Calculated properties

## tetragonal HfNbO4 [I-4m2]
MACE-MPA-0 (machine-learned potential) results
formation energy: -3.1 eV per atom

## rhombohedral Ca2NiPt3 [R-3m]
PET-OMat-S (machine-learned potential) results
formation energy: -0.8 eV per atom

## rhombohedral Zr2InS [R3m]
BLYP results
formation energy: -0.8 eV per atom

## orthorhombic Sn3SiGe4 [Amm2]
PET-MAD-S 1.6 (machine-learned potential) results
formation energy: 0.1 eV per atom